First-principles data

amorphous SiO2/largely crystalline HfO2 with an oxide layer of 50% Mo and 50% Ti | r2SCAN with HSE06's opening (remark: a learned potential made the glass) | calculated slab gap 3.312 eV
Be on amorphous Al2O3 | DFT (r2SCAN) (remark: a learned potential made the glass; this method failed a lab check: effective work function on HfO₂) | effective work function 3.628 eV
hexagonal Na₃Sb(0001) on a trigonal La₂O₂S(0001) substrate | r2SCAN+rVV10 with HSE06 band edges | valence offset (film less substrate) 2.30 eV | conduction offset (film less substrate) -0.90 eV
rhombohedral PtTe(0001) on a cuprite Cu₂O(111) substrate | r2SCAN+rVV10 (remark: this method failed a lab check: work of separation) | work of separation 0.87 J/m²
P63/mmc Cr2AlC(0001) on C2/c ZnSiO3(100) | r2SCAN+rVV10 (remark: this method failed a lab check: work of separation) | work of separation 1.99 J/m²
gold containing dissolved hydrogen at 500 kelvin | DFT (r2SCAN) | free energy of segregation to grain boundaries -0.125 eV | segregation energy at the deepest site -0.239 eV | volume added per dissolved atom 5.167 Å³
Al0.5625Ga0.4375N/Al0.6875Ga0.3125N on GaN(0001) | HSE06 + spin-orbit coupling | electron barrier from the first layer into the second 0.191 eV | calculated first layer's gap 4.217 eV | calculated second layer's gap 4.447 eV
crystalline Ir₃Rh gate on amorphous Al₂O₃, with 4.5 O/nm² at the interface | r2SCAN with HSE06 band edges (remark: a learned potential made the glass; doubtful) | hole barrier 2.441 eV
Na(110) bonded to polar orthorhombic hafnia-type HfO₂(100) | r2SCAN+rVV10 (remark: this method failed a lab check: a work of adhesion's change between two substrates) | work of separation 0.88 J/m² | work of adhesion (at most twice the metal's surface energy) 0.53 J/m² | contact angle 0 degrees
amorphous TaYO₄/SiGe₃ | DFT (r2SCAN) (remark: a learned potential made the glass; this method failed its lab check) | insulator density 6.546 g/cm³ | insulator's optical permittivity 3.909
TaAl3 on GaN(0001) | r2SCAN with HSE06 band edges (remark: this method failed its lab check) | electron barrier 0.64 eV | hole barrier 2.51 eV
substitutional Bi on the Si site at the Y₃Si₅(0001)/Si(111) interface, 0.65×10¹⁴/cm² | DFT (r2SCAN) (remark: the Fermi level reaches a band edge; an idealized interface; this method failed its lab check) | shift of the electron barrier (doped less clean) -0.04 eV
body-centered cubic Ra(111) on a monoclinic SrSiO₃(101̄) substrate | r2SCAN+rVV10 | shortest distance across 2.77 Å | interface dipole 0.06 eV
face-centered cubic Pd(100) on a tetragonal InGaAs₂(001) [zincblende (100)] substrate | r2SCAN+rVV10 (remark: this method failed a lab check: work of separation) | work of separation 2.60 J/m²
tetragonal CdGeAs₂(100) on a h-YInO₃(112̄0) substrate | r2SCAN+rVV10 | work of separation 0.94 J/m² | shortest distance across 1.82 Å | interface dipole 0.58 eV
AgMg(110) bonded to baddeleyite-type HfO₂(1̄11) | r2SCAN+rVV10 | spacing 1.83 Å
Au₃Zn contact on InGaAs₂(001) | r2SCAN with HSE06 band edges (remark: this method failed its lab check) | electron barrier 0.19 eV | hole barrier 0.33 eV
CoSn₂ contact on ZnO(101̄0) | r2SCAN with HSE06 band edges (remark: this method failed its lab check) | electron barrier -0.01 eV | hole barrier 2.51 eV
a-SiO₂/largely crystalline HfO₂ with a layer of (V,Ge)Ox, V:Ge = 75:25 | r2SCAN with HSE06's opening (remark: a learned potential made the glass) | calculated slab gap 3.052 eV
crystalline ScVN₂ gate on amorphous ZrO₂, with 7 O/nm² at the interface | DFT (r2SCAN) (remark: a learned potential made the glass; this method failed its lab check) | effective work function 3.862 eV
substitutional Ti on the Ni site at the NiSi(001)/Si(001) interface, 1.12×10¹⁴/cm² | DFT (r2SCAN) (remark: the contact is strongly strained; an idealized interface; this method failed its lab check) | segregation energy (from the interior of NiSi) -1.86 eV
I4/m Nb4N5(001) on Pn-3m SiC2N4(100) | r2SCAN+rVV10 with HSE06 band edges (remark: this method failed a lab check: a barrier's change between two metals on one substrate) | electron barrier 3.25 eV | hole barrier 2.31 eV
trigonal La₂O₂S(0001) on a cubic HfO₂(111) substrate | r2SCAN+rVV10 | work of separation 1.65 J/m² | shortest distance across 2.07 Å | interface dipole -1.56 eV
P4/mmm Ba2Nb5O9(001) on P-6m2 LiPd(10-10) | r2SCAN+rVV10 | work of separation 1.90 J/m² | shortest distance across 1.86 Å | contact potential -0.17 eV